First-principles data

rev-vdW-DF2 gives the step Cu(CH3CH(CH2)CH3)* → Cu* + CH3CH(CH2)CH3* on the Al-terminated θ-CuAl2(001) surface a transition-state Cu–C bond length for the bond being broken of 3.50 angstrom, a ν_imag of the transition state (magnitude, slab frozen) of 16 1/cm, a transition-state net Bader charge of the adsorbate of -1.50 e and a ZPE difference between transition state and initial state of -0.01 eV.